r2SCAN+rVV10 predicts that the InP(110)-supported Zn_6 cluster (bare support) (lowest form found, unreacted with the surface) (remark: this method missed its lab check; the flat form isn't level) has an excess energy per atom relative to the bulk metal of 0.50 eV, a per-atom atomisation energy of the adsorbed cluster into gas-phase atoms, leaving the clean slab of 1.18 eV, a fragmentation energy into adsorbed clusters of 4 and 2 atoms of 0.61 eV and a fragmentation energy into adsorbed clusters of 3 and 3 atoms of 0.06 eV.
HSE06 on r2SCAN geometries gives an O atom (bonded to 1 In and 3 Zn at 1.95 to 2.20 Å) in amorphous indium gallium zinc oxide with an atomic ratio of In:Ga:Zn = 2:1:3 (defect-free, quenched sample 4) (remark: such values missed their lab check; a learned potential made the glass) a ¹⁷O quadrupolar coupling constant C_Q of -3.41 MHz.
rev-vdW-DF2 predicts that the band of the antisymmetric deformation of CH3 bonded to three Ru (the lower in wavenumber of 2 such; one mode per cell) at the reacting site before the step Me* + H* → CH4 (earlier: CH4 dissociates at a bond to H) on bare Ru(0001) surface (1.0 nm² cell) (remark: not checked against measurements) has an integrated IR absorption intensity per cell, polarised along the surface normal of 0.1 km/mol.
r2SCAN gives a Zn atom (bonded to 4 O; 3.04 Å from the defect) at an O vacancy holding two H (charge 0; as two H on metals; the missing O was bonded to 1 In and 3 Zn; nearest metals Zn at 1.8 Å, In at 1.8 Å, Zn at 2.2 Å, Zn at 2.7 Å and In at 3.2 Å) in a-In-Zn-O (cation ratio In:Zn = 1:2) (remark: not checked against measurements; a learned potential made the glass; with the core hole its sign may differ) an initial-state contribution to the Zn 1s binding energy shift from the average over Zn atoms in the defect-free film of 0.09 eV and a change in the atom's initial-state Zn 1s binding energy on introducing the defect of -0.15 eV.
HSE06 gives oxygen vacancy with incorporated hydrogen near the interface between amorphous HfO2 and the amorphous InGaZnO4 beneath it (2.0 Å into the amorphous InGaZnO4 from interface 2) (remark: one site in one model; a nearby site is lower; a lower state of another sort isn't counted; a lower structure may be missing; the passivant doesn't stay bonded at the defect; includes a wider rearrangement of the stack; its depth differs with its charge; not checked against measurements) a defect passivation energy, H2 molecule reference, mid-gap Fermi level of amorphous InGaZnO4 (negative = energy released) of -1.79 eV.
r2SCAN predicts that a Ga atom (bonded to 4 O; 3.10 Å from the defect) at an O vacancy (charge +2; the missing O was bonded to 1 Ga and 2 Zn; nearest metals Zn at 1.8 Å, Ga at 1.9 Å, Zn at 2.2 Å, Ga at 3.1 Å and Zn at 3.4 Å) in amorphous Ga-Zn oxide (Ga:Zn = 1:2) (remark: such values missed their lab check; a learned potential made the glass; includes a lasting rearrangement of the glass; the sign means little, as η is near 1) has a ⁷¹Ga QCC (C_Q) of 15.3 MHz and an EFG tensor asymmetry of 0.98.
PBEsol gives Al diffusion along the coincidence interface of Cu(111) with bcc Ta(110) (matched at 14:10 surface cells, rotated by 10.2°, Ta strained by 3.1% and -2.7%) (remark: the same calculation in r2SCAN missed its lab check; an idealized interface) a segregation energy from the Cu lattice interior, most stable bulk site as reference (negative = stable segregation) of -0.04 eV.
HSE06 gives a near-interface H_i at the GaN(1-100)/Si3N4 interface (2.2 Å into the GaN from interface 2, bonded to 1 N at charge +1, bonded to 3 Ga at charge -1, Fermi level at the VBM of GaN, against H2 molecules) (remark: one site in one model; its rebonding leaves an atom further out short of a bond; not checked against measurements) a defect formation energy in charge state +1 of -1.24 eV.
rev-vdW-DF2 predicts that the dissociation of HCN* into CN* and H* on the Si-terminated Mo3Si(110) surface precovered with 17.7 Si atoms/nm² (1.35 nm² cell) (remark: this method missed its lab check on clean surfaces' barriers; the surface itself rearranges; the layer rearranges into a lower form than its reference; the search may have missed a lower arrangement of the layer; the saddle is mainly another motion than the bond's breaking) has a reverse activation barrier from the separately adsorbed products of 0.97 eV.
r2SCAN+rVV10 predicts that the ligand transfer F* + BCl3 → Cl* + BFCl2, which hands Cl to a top Zr atom (originally bonded to 5 F and 3 O; already with 1 Cl in place of as many F) on fluorinated monoclinic ZrO2(-111), with 18.0 F per nm² (1.33 nm² cell) (remark: a surface atom is also pulled from its site; the product has a lower form; the starting surface has a lower form; the surface is metastable, as it has a lower form) has an equilibrium length of the newly formed Cl-Zr bond in the optimized product structure of 2.31 Å.
r2SCAN gives aluminum arsenide (F-43m) (under a constant hydrostatic pressure of 8 GPa, in tension along [111], other stresses relaxed, stress and strain counted from the hydrostatic state) a transverse strain perpendicular to the loading direction and to [1-10] at 1% tensile strain of -0.3 %, a transverse strain perpendicular to the loading direction and to [1-10] at 2.5% tensile strain of -0.6 %, a transverse strain perpendicular to the loading direction and to [1-10] at 5% tensile strain of -1.2 %, a transverse strain perpendicular to the loading direction and to [1-10] at 7.5% tensile strain of -1.7 %, a transverse strain perpendicular to the loading direction and to [1-10] at 10% tensile strain of -2.2 % and a transverse strain perpendicular to the loading direction and to [1-10] at 12.5% tensile strain of -2.5 %.
r2SCAN gives an O atom (bonded to 3 In and 1 Zn; 3.60 Å from the defect) at two interstitial H from a split H2 (charge 0; as one H on metal and a hydroxyl; the metals nearest to either H are Zn at 1.6 Å, In at 2.7 Å, In at 2.8 Å, Zn at 2.8 Å and In at 3.1 Å) in amorphous indium gallium zinc oxide with an atomic ratio of In:Ga:Zn = 2:1:2 (remark: such values missed their lab check; a learned potential made the glass) a ¹⁷O quadrupolar coupling constant C_Q of 3.11 MHz and an EFG tensor asymmetry of 0.28.